{"compound": "AgInP2Se5S", "space_group": "#1", "method": "rVV10", "atomic volume [A^3/atom]": 25.3}
{"compound": "NbPd", "space_group": "#51", "system": "with the lattice vectors of VPd", "method": "HSE06 hybrid DFT", "min. optical phonon freq. at Γ (imag. as negative) [cm-1]": 97.16}